Simulation summary

Calculations on a C atom (bonded to 2 H, C and S) of intact adsorbed BuSH on bare TiN(100) (coverage 0.86 per nm²) with r2SCAN on r2SCAN+rVV10 geometries yield a Bader charge of C (ground state) of -0.07 e.
With r2SCAN on r2SCAN+rVV10 geometries, we obtain for a C atom (bonded to O and 2 C; one of 2 alike) of intact adsorbed acetylacetone (enol) on Mo(110) with one threefold-site O atom per two top-layer Mo atoms (2×1 periodicity) (surface coverage 0.89 nm⁻²) (remark: at best metastable, as a reacted form is lower) a Bader charge of C (ground state) of 0.63 e, a Bader charge of C (with the core hole, counting its charge) of -0.49 e and an adsorbate's gain of Bader electrons with the core hole (which overstates the charge transfer) of 1.08.
With DFT (r2SCAN), we obtain for C migration by the interstitial mechanism in NiAl (Pm-3m) (at the highest saddle for diffusion in three dimensions, C next to 2 Ni and 2 Al) a Bader charge of C of -1.98 e and a Bader volume of C of 12.1 Å³.
Calculations on a pair made of a carbon-on-silicon antisite and substitutional phosphorus on the silicon site in 4H-silicon carbide (P6_3mc) (4H polytype, charge +1, on the Si site with 4 C at 1.88 to 1.89 Å, atom: C with 4 C at 1.66 to 1.72 Å, part of the defect) with DFT (r2SCAN) yield a Bader charge of C (ground state) of 0.09 e.
Calculations on a C atom (bonded to H, 2 C and Co; one of 6 alike) of intact adsorbed CoCp2 on clean RuAl(110) (surface coverage 1.00 nm⁻²) with r2SCAN on r2SCAN+rVV10 geometries (remark: partly dissociated, with a bond stretched by over 18%; at best metastable, as a reacted form is lower) yield a Bader charge of C (ground state) of -0.08 e, a Bader charge of C (with the core hole, counting its charge) of -1.25 e, an adsorbate's gain of Bader electrons with the core hole (which overstates the charge transfer) of 0.92 and a range of the initial-state C 1s shifts over the like atoms (highest less lowest) of 0.15 eV.
Calculations on a C atom (bonded to 3 H and Si; C-Si 1.86 Å) of intact adsorbed SiMe3(OMe) on bare α-Al2O3(0001) (coverage 0.73 per nm²) with r2SCAN on r2SCAN+rVV10 geometries (remark: at best metastable, as a reacted form is lower) yield a Bader charge of C (ground state) of -0.73 e, a Bader charge of C (with the core hole, counting its charge) of -1.39 e and an adsorbate's gain of Bader electrons with the core hole (which overstates the charge transfer) of 0.06.
With r2SCAN on r2SCAN+rVV10 geometries, we obtain for a C atom (in a molecule with no bond to the surface; bonded to 3 H and Si; one of 2 alike) of intact adsorbed SiMe2(NMe2)2 on amorphous SiO2 with 4.1 OH per nm² (coverage 0.69 per nm²) (remark: one small patch, and a learned potential made the glass; the surface is metastable, as it has a lower form) a Bader charge of C (ground state) of -0.74 e, a Bader charge of C (with the core hole, counting its charge) of -1.38 e, an adsorbate's gain of Bader electrons with the core hole (which overstates the charge transfer) of 0.05 and a range of the initial-state C 1s shifts over the like atoms (highest less lowest) of 0.09 eV.
Calculations on a C atom (bonded to H, 2 C and Ru, and to W of the surface; one of 2 alike) of intact adsorbed Ru(EtCp)2 on clean W(110) surface (surface coverage 0.88 nm⁻²) with r2SCAN on r2SCAN+rVV10 geometries (remark: partly dissociated, with a bond stretched by over 18%) yield a Bader charge of C (ground state) of -0.31 e, a Bader charge of C (with the core hole, counting its charge) of -1.16 e, an adsorbate's gain of Bader electrons with the core hole (which overstates the charge transfer) of 0.80 and a range of the initial-state C 1s shifts over the like atoms (highest less lowest) of 0.26 eV.
Calculations on a C atom (in CH3Ga; bonded to 3 H and Ga) of reacted GaMe3 (split into CH3Ga (on Ir) and 2 × CH3 (on Ir)) on bare Ir(111) (coverage 0.98 per nm²) with r2SCAN on r2SCAN+rVV10 geometries (remark: other products may be lower) yield a Bader charge of C (ground state) of -0.42 e, a Bader charge of C (with the core hole, counting its charge) of -1.20 e and an adsorbate's gain of Bader electrons with the core hole (which overstates the charge transfer) of 0.79.
With r2SCAN on r2SCAN+rVV10 geometries, we obtain for a C atom (in C2H5Zn; bonded to 3 H and C) of the adsorbed product of the step O-H* + ZnEt2 → O-ZnEt* + C2H6 on hydroxylated wurtzite ZnO(0001) (5.6 bridging OH/nm²) (surface coverage 0.92 nm⁻²) (remark: the slab has an unscreened polarization field; the product may have lower forms) a Bader charge of C (ground state) of 0.05 e, a Bader charge of C (with the core hole, counting its charge) of -1.06 e and an adsorbate's gain of Bader electrons with the core hole (which overstates the charge transfer) of 0.15.
Calculations on a C atom (in C4F2; bonded to F and C, and to N of the surface) of reacted hexafluorobutadiene (split into C4F2 (on N and Ta) and 4 × F (on Ta)) on distorted cubic TaN(100) without adsorbates (surface coverage 0.65 nm⁻²) with r2SCAN on r2SCAN+rVV10 geometries (remark: the thin slab distorts; the surface is metastable, as it has a lower form; other products may be lower) yield a Bader charge of C (ground state) of 1.05 e, a Bader charge of C (with the core hole, counting its charge) of -0.09 e and an adsorbate's gain of Bader electrons with the core hole (which overstates the charge transfer) of 1.44.
With r2SCAN on r2SCAN+rVV10 geometries, we obtain for a C atom (in C13H17HfO; bonded to H, 2 C and Hf; one of 6 alike) of reacted Hf(MeCp)2Me(OMe) (split into C13H17HfO (on Ru) and CH3 (on Ru)) on clean Ru(0001) surface (surface coverage 0.63 nm⁻²) (remark: other products may be lower) a Bader charge of C (ground state) of -0.16 e and a range of the initial-state C 1s shifts over the like atoms (highest less lowest) of 0.25 eV.